Task: estimate the r2SCAN result for Rh6Ni2Nb (C2/m).
Answer: ⟨V_Bader⟩(Nb) 11.8 Å^3, ⟨V_Bader⟩(Ni) 11.0 Å^3 and ⟨V_Bader⟩(Rh) 14.6 Å^3

Q: What does r2SCAN+rVV10 give for gallium trichloride (C2/m)?
A: The ⟨V_Bader⟩(Ga) is 10.9 Å^3 and the ⟨V_Bader⟩(Cl) is 32.7 Å^3.

Q: What does r2SCAN give for Ga2InY5 (I4/mcm)?
A: The ⟨V_Bader⟩(Y) is 20.2 Å^3, the ⟨V_Bader⟩(In) is 47.8 Å^3 and the ⟨V_Bader⟩(Ga) is 33.5 Å^3.

Task: estimate the r2SCAN result for TiMnRu2 (Fm-3m).
Answer: ⟨V_Bader⟩(Ti) 9.0 Å^3, ⟨V_Bader⟩(Mn) 10.6 Å^3 and ⟨V_Bader⟩(Ru) 18.2 Å^3

Task: estimate the r2SCAN result for MnAcIO6 (P312).
Answer: ⟨V_Bader⟩(Mn) 10.1 Å^3, ⟨V_Bader⟩(Ac) 23.0 Å^3, ⟨V_Bader⟩(I) 8.4 Å^3 and ⟨V_Bader⟩(O) 15.2 Å^3

Task: estimate the r2SCAN result for Sn4Zn3AuBa2 (P-4m2).
Answer: ⟨V_Bader⟩(Ba) 27.5 Å^3, ⟨V_Bader⟩(Au) 27.3 Å^3, ⟨V_Bader⟩(Zn) 19.7 Å^3 and ⟨V_Bader⟩(Sn) 29.1 Å^3

Task: estimate the r2SCAN+rVV10 result for Rb2BiScTe4 (P2/m).
Answer: ⟨V_Bader⟩(Rb) 29.9 Å^3, ⟨V_Bader⟩(Bi) 26.2 Å^3, ⟨V_Bader⟩(Sc) 12.4 Å^3 and ⟨V_Bader⟩(Te) 47.5 Å^3

Q: What does r2SCAN+rVV10 give for CeTl2Br6 (R-3)?
A: The ⟨V_Bader⟩(Tl) is 33.0 Å^3, the ⟨V_Bader⟩(Ce) is 18.5 Å^3 and the ⟨V_Bader⟩(Br) is 37.1 Å^3.

Q: What does r2SCAN give for PtPdSc2 (Fm-3m)?
A: The ⟨V_Bader⟩(Sc) is 10.4 Å^3, the ⟨V_Bader⟩(Pd) is 22.8 Å^3 and the ⟨V_Bader⟩(Pt) is 27.3 Å^3.

Q: What does r2SCAN give for IrRbCs2O4 (I-4m2)?
A: The ⟨V_Bader⟩(Cs) is 32.5 Å^3, the ⟨V_Bader⟩(Rb) is 25.8 Å^3, the ⟨V_Bader⟩(Ir) is 19.5 Å^3 and the ⟨V_Bader⟩(O) is 16.3 Å^3.

Q: What does r2SCAN+rVV10 give for Rb6BrCl5 (C2/m)?
A: The ⟨V_Bader⟩(Rb) is 29.0 Å^3, the ⟨V_Bader⟩(Br) is 46.9 Å^3 and the ⟨V_Bader⟩(Cl) is 40.3 Å^3.

Task: estimate the r2SCAN result for Al2TaTi3C2 (P3m1).
Answer: ⟨V_Bader⟩(Ti) 10.0 Å^3, ⟨V_Bader⟩(Ta) 15.1 Å^3, ⟨V_Bader⟩(Al) 20.8 Å^3 and ⟨V_Bader⟩(C) 12.3 Å^3

Q: What does r2SCAN+U give for U5Na7Si4O24 (P-1)?
A: The ⟨V_Bader⟩(Na) is 9.2 Å^3, the ⟨V_Bader⟩(U) is 15.4 Å^3, the ⟨V_Bader⟩(Si) is 2.8 Å^3 and the ⟨V_Bader⟩(O) is 16.8 Å^3.

Task: estimate the r2SCAN result for CdPdGd4 (F-43m).
Answer: ⟨V_Bader⟩(Gd) 25.2 Å^3, ⟨V_Bader⟩(Pd) 32.0 Å^3 and ⟨V_Bader⟩(Cd) 32.8 Å^3

Task: estimate the r2SCAN result for AlZnTa2 (Amm2).
Answer: ⟨V_Bader⟩(Ta) 17.8 Å^3, ⟨V_Bader⟩(Zn) 16.8 Å^3 and ⟨V_Bader⟩(Al) 12.5 Å^3

Q: What does r2SCAN give for RuFe3Hf4 (P4/mmm)?
A: The ⟨V_Bader⟩(Hf) is 13.6 Å^3, the ⟨V_Bader⟩(Fe) is 17.1 Å^3 and the ⟨V_Bader⟩(Ru) is 20.6 Å^3.